an O vacancy in a stack of amorphous Ta2O5 between TiN(001) electrodes, 2.1 Å from the electrode's outer plane at interface 2, at a site bonded to 2 Ta + 1 Ti, 8.6×10¹³ per cm² by r2SCAN meta-GGA (remark: one site in one model; not checked against measurements) -> formation energy with E_F at the electrode Fermi level, relative to O2 molecules 6.23 eV, scavenging energy of this site's O into the electrode onto an inner N site, the displaced N moving towards or into the interface (negative if favorable) 6.72 eV, ΔE_scav for O from this site into a N vacancy already present in the electrode (< 0 favourable) 1.52 eV, ΔE(O: this site → nearer interface), negative if favorable 3.32 eV
wurtzite AlN, (0001) film at +2% biaxial strain by r2SCAN+rVV10 -> mean net Bader charge of Al 2.50 e, mean net Bader charge of N -2.50 e
TiI2 + H → TiI + HI reaction with all species adsorbed on N/Ti-terminated TiN(100) by harmonic transition-state theory on optB88-vdW//rev-vdW-DF2 (remark: the same calculation in rev-vdW-DF2 missed its lab check on barriers; the saddle is mainly another motion than the bond's breaking) -> log10 of the site-normalized forward rate constant in s⁻¹ at unit coverages, 200 °C -12.7, log10 of the site-normalized forward rate constant in s⁻¹ at unit coverages, 300 °C -8.1, log10 of the site-normalized forward rate constant in s⁻¹ at unit coverages, 400 °C -4.9, log10 of the reverse rate constant in s⁻¹ at 300 °C, per site at unit coverages 12.8
gas-phase dissociative electron attachment e⁻ + Zr(NMe2)(OH)2 → Zr(NMe2)(OH)⁻ + OH by CCSD(T)//ωB97X-D3(BJ) (remark: not checked against measurements) -> thermochemical onset at 0 K 5.19 eV
gas-phase dissociation C2F5CN⁻ (much stretched) → CF3CFCN + F⁻, parent molecule: pentafluoropropionitrile by ωB97M-V//ωB97X-D3(BJ) (remark: not checked against measurements) -> E_diss at 0 K 1.63 eV
surface decomposition of SiClOH* to SiOH* + Cl* on the Si termination of Mo5Si3(110) by r2SCAN+rVV10//rev-vdW-DF2 (remark: the same calculation in rev-vdW-DF2 missed its lab check) -> energy barrier for the surface reaction from the adsorbed initial state 0.84 eV
anatase TiO2:Si (3 Si_Ti per 8 f.u.), SG P2, 1 SQS cell, unstressed, ideal-anatase axes a ≤ b, 1 domain, 0 K, const. strain by r2SCAN+rVV10 with PBEsol's Born charges and ε∞ (remark: this method missed its lab check) -> lowest principal static dielectric constant 20.2, second-largest principal static dielectric constant 23.7, largest principal static dielectric constant 30.5
MoO(acac)(ads) → MoO(ads) + acac(ads) on Mo(110), acac: acetylacetonate by RPBE//rev-vdW-DF2 (remark: this method puts whole depositions too far uphill) -> Δ_rE for separately adsorbed species 0.62 eV